1. the aqueous conversion of [Co(CHN4)(H2O)5]⁺ (octahedral, quartet, ligand bound by 1 ring N) to [Co(CHN4)(H2O)4]⁺ (trigonal bipyramidal, quartet, ligand bound by 1 ring N), balanced by liquid water; ligand, in any protonation state: tetrazolate: ωB97M-V/SMD//B3LYP-D4 with no outer waters (remark: not checked against measurements) ΔG°(25 °C) 19.7 kJ/mol
2. 2H-molybdenum diselenide, Sn incorporated on the Mo sublattice: DD-RSH-CAM (remark: a charge may not be stable) most positive thermodynamically stable charge state 1 e
3. disilicon dinitride oxide (Si₂N₂O) in Cmc2₁, N antisite on the O site paired with an O antisite on the N site, C1 geometry, q = 0: RPBE at r²SCAN's lattice mean N–Si distance (defect N to 2 Si neighbours) 1.624 Å, mean O–Si distance (defect O to 2 Si neighbours) 1.745 Å
4. aqueous cleavage of the Zn-O bond of Zn(OH)(H2O)2-OZn(OH)(H2O)2 (a cluster model of an oxide of In, Ga, Zn or Sn, such as IGZO or ITO) by water (helped by NH3), explicit solvation by 3 extra waters, 1 molar etchant, hydrolytic mechanism: ωB97M-V/SMD//B3LYP-D4 (remark: this method missed its lab check; includes the metal's uptake of water; the metal may hold too few waters; forms with a further bridge, which can be much lower, were left out) G(reactant complex) − G(separated reactants) at 25 °C -8.8 kJ/mol, Gibbs free energy of activation for Zn–O bond cleavage at 25 °C relative to the separated reactants 25.9 kJ/mol, Gibbs energy ΔG of the post-reactive complex relative to the reactants at infinite separation (25 °C) 9.9 kJ/mol
5. aminated monoclinic HfO2(001), with 3.8 bridging NH2 and 3.8 bridging OH per nm², C atom (bonded to 2 O and C, and to N of the surface) of intact adsorbed acetic acid, coverage 0.95 per nm²: r²SCAN on r²SCAN+rVV10 geometries (remark: the surface is metastable, as it has a lower form; at best metastable, as a reacted form is lower; a bond of the surface opens) net Bader charge of the carbon atom in the ground state 1.45 e, final-state Bader charge of C, including the core-hole charge 0.28 e, increase in the adsorbate's Bader electron population with the core hole (an overestimate of the charge transfer) 0.67
6. monoclinic zirconia in P2₁/c, La incorporated on the Zr sublattice, charge 0, spin 1/2, about C1 symmetry, nucleus: La with 7 O at 2.25 to 2.44 Å, part of the defect, 2.37 Å from the atom with the most spin: r²SCAN on HSE06 geometries (remark: a lower, rearranged state exists) Voronoi atomic spin population ρ 0.024 electrons
7. rearranged form of amorphous Si3N4 with F and NH, after replacing 1.7 N per nm² by 3 F each, removal of one surface atom as SiF4(g), 1.16 nm² surface cell: HSE06//r²SCAN+rVV10 (remark: not checked against measurements; a rebuilt layer, which a real surface needn't reach; an upper bound; one patch of a glass that a learned potential made) E_rem, lowest value among the sites found, any ligands sourced from the surface 4.60 eV
8. Cu (111), bare, MoO2Cl2 adsorbed, 0.88 nm² supercell: transition-state theory on rev-vdW-DF2//r²SCAN+rVV10 (remark: this method missed its lab check on desorption) activation energy of non-dissociative desorption at 250 °C (Arrhenius) 0.78 eV, log10 of the molecular desorption rate constant in s⁻¹ at 150 °C 7.4, log10 of the molecular desorption rate constant in s⁻¹ at 250 °C 9.2, log10 of the molecular desorption rate constant in s⁻¹ at 350 °C 10.4, log10 of the molecular desorption rate constant in s⁻¹ at 450 °C 11.2